Task: estimate the HSE06@PBE result for rock-salt NaBr (space group Fm3̄m) (under uniaxial strain of +1% in the [001] direction).
Answer: calculated smallest direct gap 5.282 eV
Measurements on unstrained NaBr (rock-salt, Fm-3m) find a band gap of 7.5 eV (approximate).

Q: What does B3LYP give for delafossite CuAlO2 (space group R-3m) (-3% biaxial strain in the (0001) plane)?
A: The calculated smallest direct gap is 4.364 eV.

Task: estimate the r2SCANh result for zinc-blende InP (6 GPa).
Answer: calculated smallest direct gap 2.062 eV
When InP (sphalerite, F-43m) at ambient pressure is measured, the band gap is 1.35 eV (at Γ).

Task: estimate the GW (G0W0@PBE) result for B3 BeTe (ε_biax = +3.6% in the (110) plane, all other strains zero).
Answer: calculated smallest direct gap 4.187 eV
As measured, unstrained BeTe (zinc blende, F-43m) has a smallest direct gap of 4.1 eV (300 K, optical reflection).

Q: What does hybrid DFT (HSE06) give for ZnTe (space group F-43m) (-3.6% biaxial strain in the (001) plane, other dimensions held)?
A: The calculated smallest direct gap is 2.583 eV.
Measurements on unstrained ZnTe (F-43m) find a band gap of 2.3 eV (300 K).

Task: estimate the DFT (PBE) result for hexagonal MgS (space group P6₃mc).
Answer: calculated smallest direct gap 3.388 eV

Task: estimate the GLLB-SC result for rhombohedral BeZnSeTe (space group R3m).
Answer: calculated smallest direct gap 2.359 eV

Q: What does HSE06@PBE give for tetragonal Al₃P₂As (space group I4̄m2)?
A: The calculated smallest direct gap is 2.586 eV.

Q: What does PBE+D3+SOC give for cubic BAs (space group F4̄3m)?
A: The calculated smallest direct gap is 3.079 eV.
When it is measured, the smallest direct gap is 4.12 eV (298 K, ellipsometry).

Task: estimate the DFT (PBE) result for rock-salt BaS.
Answer: calculated smallest direct gap 2.349 eV
When BaS (Fm-3m) is measured, the smallest direct gap is 3.94 eV (NaCl structure, 2 K, at X).

Task: estimate the HSE06@PBE result for tetragonal LiBeAs (space group P4/nmm).
Answer: calculated smallest direct gap 1.965 eV

Q: What does DFT (PBE) give for ZnSiN2 (space group R-3m)?
A: The calculated smallest direct gap is 2.883 eV.

Q: What does DFT (PBEsol) give for tetragonal ordered Sn₀.₅Si₀.₅O₂ (space group I4̄) (under uniaxial strain of -2.4% in the [001] direction)?
A: The calculated smallest direct gap is 3.529 eV.

Q: What does PBE0 give for rock-salt CaO (space group Fm-3m) (at 5 GPa)?
A: The calculated smallest direct gap is 6.882 eV.
Measurements on CaO (NaCl type, Fm-3m) at ambient pressure find a smallest direct gap of 6.88 eV (single crystal, 2 K, direct gap at X point).

Task: estimate the GW (G0W0@PBE) result for 2H-ZnSe.
Answer: calculated smallest direct gap 2.348 eV
Experimentally, it has a band gap of 2.8 eV (wurtzite, 300 K, direct).

Q: What does DFT (PBE) give for tetragonal PbTiO3 (space group P4mm) (at 5 GPa)?
A: The calculated smallest direct gap is 2.054 eV.